Computed values

Crystal  Space group  Functional  Result  measured
ferrosoferric oxide  Pm  r²SCAN+U  largest atomic moment 3.93 μB; magnetisation 0.00 T; lead of parallel spins over the best other order -140 meV per magnetic atom  Fe3O4 (Fd-3m): ordered moment 3.7 μB (powder, for Fe, 298 K, B (octahedral) site, room temperature uncertain); Fe3O4 (magnetite, Fd-3m): saturation magnetisation 0.6 T (saturation)
KZn4As3  P4/mmm, no. 123  r²SCAN  calculated least direct gap 0.38 eV  -